DFT results

When Fe$_{9}$MnPtPd (Pm) is calculated with PBEsol, the crystallographic density D$_{x}$ is 9.975 g/cc, the mean nearest-neighbour distance is 2.449 Å, the lattice parameter a is 5.002 Å, the b-axis lattice constant is 4.035 Å, the c lattice constant is 7.087 Å and the β angle of the conventional unit cell is 91.08 °.

In the lab, unstrained Ti (phase not stated) shows a density of 4510 kg/m³ (100 K). We ran PBEsol on fcc Ti (uniaxially strained by -0.8% along [110]) and found that its crystallographic density D$_{x}$ is 4.782 g/cc, its mean nearest-neighbour distance is 2.844 Å, its shortest Ti–neighbor distance in the first coordination shell is 2.844 Å, its maximum distance from Ti to its first-shell neighbors is 2.870 Å and its mean lateral strain ε$_{lat}$ is 0.285 %.

We ran PBE on Sr$_{2}$GeSi$_{2}$O$_{8}$ (P4bm) and found that its crystallographic density D$_{x}$ is 4.014 g/cc, its mean nearest-neighbour distance is 1.795 Å, its lattice parameter a is 8.289 Å and its c lattice constant is 5.202 Å.

When Cu$_{2}$Co$_{2}$N (P4/mmm) is calculated with PBE, the crystallographic density D$_{x}$ is 7.869 g/cc, the mean nearest-neighbour distance is 2.039 Å, the lattice parameter a is 3.855 Å, the c lattice constant is 3.677 Å and the avg. 1NN shell distance (Co site) is 2.499 Å.

We ran PBE+D3(BJ) on WReSe$_{4}$ (P-6m2) and found that its crystallographic density D$_{x}$ is 9.737 g/cc, its mean nearest-neighbour distance is 2.529 Å, its lattice parameter a is 3.260 Å, its c lattice constant is 12.71 Å and its Re-site bond length averaged over the 6 nearest neighbours is 2.525 Å.

We ran PBE+D3(BJ) on VNb$_{3}$S$_{4}$Se$_{4}$ (P-3m1) and found that its crystallographic density D$_{x}$ is 5.630 g/cc, its mean nearest-neighbour distance is 2.491 Å, its lattice parameter a is 3.344 Å, its c lattice constant is 23.57 Å and its Nb-site bond length averaged over the 6 nearest neighbours is 2.508 Å.

When ordered Ir$_{2}$Ge$_{0.5}$Si$_{0.5}$ (P-6m2) is calculated with PBE, the crystallographic density D$_{x}$ is 16.78 g/cc, the mean nearest-neighbour distance is 2.535 Å, the lattice parameter a is 4.232 Å, the c lattice constant is 5.546 Å and the avg. 1NN shell distance (Ir site) is 2.760 Å.

We ran PBEsol on SrZrCo$_{4}$As$_{4}$ (C2/m) (spins antiparallel between neighbouring (110) planes) and found that its crystallographic density D$_{x}$ is 7.788 g/cc and its mean nearest-neighbour distance is 2.413 Å.

When ordered Hf$_{0.25}$Zr$_{0.5}$Ti$_{0.25}$Se$_{2}$ (Pmm2) is calculated with PBEsol, the crystallographic density D$_{x}$ is 6.569 g/cc, the mean nearest-neighbour distance is 2.699 Å, the lattice parameter a is 4.876 Å, the b-axis lattice constant is 6.568 Å, the c lattice constant is 8.214 Å and the Se-site bond length averaged over the 10 nearest neighbours is 3.054 Å.

We ran PBE on Mn$_{2}$HgPb (P4/mmm) (remark: not the ground state) and found that its crystallographic density D$_{x}$ is 10.64 g/cc, its mean nearest-neighbour distance is 2.921 Å, its lattice parameter a is 3.467 Å, its c lattice constant is 6.723 Å and its Pb-site bond length averaged over the 10 nearest neighbours is 3.143 Å.

When CuBO$_{2}$ (P2$_{1}$/c) is calculated with r2SCAN, the crystallographic density D$_{x}$ is 3.959 g/cc, the mean nearest-neighbour distance is 1.489 Å, the lattice parameter a is 6.466 Å, the b-axis lattice constant is 4.548 Å, the c lattice constant is 6.258 Å and the β angle of the conventional unit cell is 104.1 °.

When SrCa$_{6}$Cd (P4/mmm) is calculated with PBEsol, the crystallographic density D$_{x}$ is 2.454 g/cc, the mean nearest-neighbour distance is 3.563 Å, the lattice parameter a is 5.630 Å, the c lattice constant is 9.404 Å and the Cd-site bond length averaged over the 12 nearest neighbours is 3.626 Å.

When TiSi$_{2}$O$_{6}$ (C222) is calculated with PBEsol, the crystallographic density D$_{x}$ is 2.344 g/cc, the mean nearest-neighbour distance is 1.643 Å, the lattice parameter a is 5.155 Å, the b-axis lattice constant is 9.434 Å, the c lattice constant is 5.826 Å and the Ti-site bond length averaged over the 4 nearest neighbours is 1.801 Å.

We ran PBE on ordered BaHf$_{0.5}$Zr$_{0.5}$O$_{3}$ (Fm-3m) (uniaxially strained by -1.5% along [110]) and found that its crystallographic density D$_{x}$ is 7.135 g/cc, its mean nearest-neighbour distance is 2.264 Å, its shortest Hf–neighbor distance in the first coordination shell is 2.089 Å, its maximum distance from Hf to its first-shell neighbors is 2.104 Å and its mean lateral strain ε$_{lat}$ is 0.382 %.

When cubic Laves phase ZrMn$_{2}$ is calculated with PBE, the crystallographic density D$_{x}$ is 7.731 g/cc, the mean nearest-neighbour distance is 2.624 Å, the lattice parameter a is 7.017 Å and the Mn-site bond length averaged over the 6 nearest neighbours is 2.481 Å.

When Cd2SeTe (R-3m) is calculated with PBEsol, the crystallographic density D$_{x}$ is 7.241 g/cc, the mean nearest-neighbour distance is 2.880 Å, the lattice parameter a is 4.091 Å, the c lattice constant is 20.47 Å and the Cd-site bond length averaged over the 6 nearest neighbours is 2.916 Å.